Computed values

α-aluminum oxide, lanthanum–yttrium complex (La$_{Al}$–Y$_{Al}$), charge 0, atom: Y with 10 O at 2.04 to 3.06 Å, part of the defect by r²SCAN → Y Bader charge q (ground state) 2.16 e
c-indium(III) oxide, technetium-on-indium substitution, charge +2, spin 1, on the In site with 6 O at a mean 2.19 Å, about C2 symmetry, nucleus: In with 6 O at 2.10 to 2.32 Å, 3.87 Å from the atom with the most spin, mean of 2 alike by PBEsol on HSE06 geometries (remark: the isotropic part lacks core polarization) → A$_{iso}$(¹¹⁵In) 17.8 MHz, axial component of the ¹¹⁵In hyperfine tensor, (A∥ − a$_{iso}$)/2 0.48 MHz
P_Ti in a-Ti$_{35}$Al$_{15}$N$_{50}$, mean over sites by PBEsol on r2SCAN geometries (remark: not checked against measurements; a learned potential made the glass; some hops don't start from their lowest state; sites were chosen for an easy hop of the host's atom) → vacancy-mediated migration barrier into an adjacent Ti vacancy 0.89 eV
amorphous oxide of In and Zn in the atomic ratio 1:2, O atom (neighbours Zn at 1.96 Å (which has 4 O), Zn at 1.97 Å (4 O), Zn at 1.99 Å (4 O), Zn at 2.04 Å (4 O)), defect-free, quenched sample 2, rearranged to a lower form, 1 eV broadening, energy scale calibrated to ZnO's measured peak by r2SCAN with a full core hole (remark: such values missed their lab check; a learned potential made the glass) → O K-edge onset energy (σ = 0.25 Mb) 532.22 eV, centre of gravity of the oxygen K-edge X-ray absorption spectrum over 528–548 eV 538.67 eV, photon energy of the 1st of 2 absorption maxima at the oxygen K edge 534.5 eV, hν at the 2nd of 2 O K-edge absorption maxima 539.5 eV
vacant O site with 2 additional F near the a-HfO$_{2}$/a-SiO$_{2}$ interface (model #2), 1.0 Å into the amorphous HfO2 from interface 1 by HSE (remark: one site in one model; a lower structure may be missing; not checked against measurements) → binding energy of 2 F relative to free atoms (positive = bound), with the Fermi level at the valence band maximum of amorphous HfO$_{2}$ 4.54 eV, −ΔE for the capture of 2 free F atoms, E$_{F}$ at midgap of a-HfO$_{2}$ 10.09 eV
dissociation of adsorbed Si$_{3}$H$_{8}$ into adsorbed SiH$_{3}$SiHSiH$_{3}$ and H on CO-precovered Ni/Si-terminated NiSi(111) (8.6 CO/nm²), 1.16 nm² cell by optB88-vdW//rev-vdW-DF2 (remark: the same calculation in rev-vdW-DF2 missed its lab check on clean surfaces' barriers; the surface itself rearranges; the layer rearranges into a higher form than its reference, and a lower one may exist; the barrier may be too high, as the path starts above the reactants' lowest state) → E$_{TS}$ − E(separately adsorbed products) 1.56 eV
reaction CoCp(CO)2* → Co(cyclo[CCHCHCHCH])(CO)2* + H* on Co/Si-terminated CoSi(100) precovered with 5.1 CH3 per nm², 1.56 nm² cell by harmonic transition-state theory on r2SCAN+rVV10//rev-vdW-DF2 (remark: the same calculation in rev-vdW-DF2 missed its lab check on clean surfaces' barriers; the slab's lower magnetic state isn't used; may be too fast, as any rise to the separated fragments isn't counted) → lg(k$_{fwd}$/s⁻¹) at 200 °C 12.0, lg(k$_{fwd}$/s⁻¹) at 300 °C 12.1, lg(k$_{fwd}$/s⁻¹) at 400 °C 12.2, log10 of the reactive sticking probability at 300 °C, assuming no blocking by the layer 0.0
amorphous In-Ga-Zn oxide (In:Ga:Zn = 3:2:1), O atom (bonded to 2 In and 2 Ga; 2.61 Å from the defect) at an O vacancy (charge 0; the missing O was bonded to 2 In, 1 Ga and 1 Zn; nearest metals In at 1.7 Å, Ga at 1.8 Å, Zn at 2.2 Å, In at 2.4 Å and In at 3.4 Å) by LAK on r2SCAN geometries (remark: such values missed their lab check; a learned potential made the glass) → nuclear quadrupole coupling constant C_Q of ¹⁷O -1.92 MHz